First-principles data

r2SCAN+D3(BJ) gives the hafnium selenide HfSe in P4/nmm a density of states within about 0.4 eV of the Fermi level of 0.434 states/eV per atom and a highest zone-centre vibration of the computed cell of 227.8 cm⁻¹.